Computed values

Mn-Pt-Ga compound Mn2PtGa in Pmmm
functional: LDA (VWN)
net moment: 0.00 μB per atom

ReS3SeW in P3m1
functional: rSCAN
net moment: 0.13 μB per atom